First-principles data

N2 on Ir(111) precovered with C5HF6O2 (hfac) at 1.9 per nm², 1.61 nm² cell, hfac: hexafluoroacetylacetonate
functional: rev-vdW-DF2
net charge of the adsorbed species by Bader analysis: -0.12 e
ΔΦ_ads: -0.04 eV
highest unscaled harmonic adsorbate frequency ω_max: 2176 1/cm

In-Ga-O in the amorphous phase (In:Ga at. ratio 1:1), Ga atom (bonded to 5 O; 2.51 Å from the defect) at interstitial H (charge +1; as a hydroxyl; nearest metals Ga at 2.4 Å, Ga at 2.5 Å, Ga at 2.5 Å, Ga at 2.6 Å and In at 3.2 Å)
functional: LAK on r²SCAN geometries
remark: such values missed their lab check; a learned potential made the glass
⁷¹Ga QCC (C_Q): -27.5 MHz

non-crystalline In–Ga–Zn oxide with [In]:[Ga]:[Zn] = 1:3:2, O atom (bonded to 1 Ga and 2 Zn; 3.07 Å from the defect) at an O vacancy with one H 2.2 Å away (charge -1; as H on metal; the missing O was bonded to 3 Ga; the metals nearest to the vacant site are Ga at 1.6 Å, Ga at 1.6 Å, Ga at 2.5 Å, Ga at 3.2 Å and Ga at 3.3 Å)
functional: r²SCAN
remark: not checked against measurements; a learned potential made the glass; metals trap two of the electrons, and in HSE06 such forms are almost never as stable as charge +1; without the cell's charged background, about 0.2 eV higher per unit of positive charge; with the core hole its sign may differ
O 1s binding energy shift without final-state effects, relative to the O average in the defect-free film: -0.27 eV
ΔEB(O 1s, initial state) with respect to the same site in the defect-free cell: 0.01 eV

silicon carbide (space group P63mc), carbon on the silicon sublattice at the Si core of a vacancy-type Frank partial, 4H, 1/4[0001] Burgers vector, ⟨11-20⟩ line, (0001) fault, lowest core configuration found, one defect per 12.3 Å of dislocation line
functional: r²SCAN
remark: not checked against measurements
ε(+2/+1) − E_VBM,bulk at the core: 0.74 eV
ε(+1/0) − E_VBM,bulk at the core: 0.81 eV

free-standing (101) slab of tetragonal (P42/nmc) ZrO2 with 6 cation layers, Ba in the cation layer nearest the surface, 1 Ba-for-Zr substitution and 1 missing O per 45 Å² cell, nothing adsorbed, axes of the 3.6 × 3.6 × 5.2 Å cell
functional: LDA on r²SCAN+rVV10 geometries
remark: not checked against measurements
dopant solution energy per Ba atom, rock-salt BaO consumed and monoclinic ZrO2 released: -1.939 eV per Ba
doping-induced change in the vacuum level difference (dopant-side surface minus opposite surface): -1.22 eV

rhombohedral LAO (space group R-3c), migration of the Si interstitial, path: the lowest for long-range travel, charge 0
functional: PBEsol
remark: rough, as the host's stress is far from linear; depends on the cell's size; a rival form or path lies close; not checked against measurements
pressure derivative of the migration barrier, dE_m/dP: 13.9 Å3
∂Em/∂ε_biax in the (001) plane, tensile strain positive: -311 meV/%
smallest signed change in migration barrier per unit tensile strain over all orientations, uniaxial stress along [100]: -267 meV/%
upper limit over orientations of the slope of hopping barrier versus tensile strain, uniaxial loading along [100]: 143 meV/%

otherwise clean GaAs(001) surface in its c(4×4)α reconstruction, reaction AsH2C(CH3)3(g) + CH3* → AsHC(CH3)3* + CH4(g) (exchange with a surface group; the molecule's H atom bonds to the surface group's C atom, and the rest of the molecule stays on the surface) at a surface Ga atom, adjacent As capped with H, central dimer of the block, 1.28 nm² supercell
functional: r²SCAN+rVV10
d(H–C) at the TS (bond formed): 1.37 angstrom
R(As-H) in the transition-state geometry, bond broken: 1.92 angstrom
R(Ga-C) in the transition-state geometry, bond broken: 2.20 angstrom
lower limit of the transition-state imaginary frequency: 1107 1/cm

gas-phase ion-pair formation e⁻ + Y(allyl)3 → Y(allyl)2⁺ + allyl⁻ + e⁻
functional: ωB97M-V//ωB97X-D3(BJ)
remark: not checked against measurements
thermodynamic threshold (T = 0 K): 7.72 eV

HCHO* → CH2* + O* on Ru(0001) at a DMPD precoverage of 1.3 nm⁻², 1.59 nm² cell, dmpd: 2,4-dimethylpentadienyl
functional: rev-vdW-DF2
remark: this method missed its lab check on clean surfaces' barriers; any barrier to entering the layer is left out
Ea,app (from the gas-phase reactant): -0.40 eV

H/Si(100)-(2×1) with one H at each end of every dimer, reaction Si-H* + Cu(hfac)(vtms) → Si-Cu(vtms)* + Hhfac (ligand exchange on a hydrogen-ended surface; vtms = vinyltrimethylsilane), slab area 1.18 nm² per cell
functional: r²SCAN+rVV10
remark: crowded by its periodic images
vibrational zero-point contribution to the energy barrier from the adsorbed state: -0.09 eV
zero-point energy of the transition state relative to that of the isolated reactants: -0.10 eV

zinc-blende cadmium telluride, Ag-P pair (AgCd–PTe), C3v-symmetric defect, net charge -1
functional: HSE06 at r²SCAN's lattice
bond length r(P–Ag) at the defect centre (64-site cell, one-point Brillouin-zone sampling): 2.600 angstrom

CHN(C)CHCHN* fragmentation step giving CHCHN* + CHNC* on a CoSi2(110) slab with an Co/Si mixed termination
functional: harmonic transition-state theory on RPBE//rev-vdW-DF2
remark: the barrier may be far too high, as the path may not begin at the reactant's lowest pose
300 °C reverse rate constant per site at unit coverages, log10(k/s⁻¹): 2.2